Calculated properties

Q: What does HSE give for Na2 O4 Te1 in Pbam, orthorhombic?
A: The theoretical band gap is 3.47 eV.

Q: What does r²SCAN give for F6 K1 Ta1 in P4_2/mcm, tetragonal?
A: The formation energy is -3.51 eV/atom.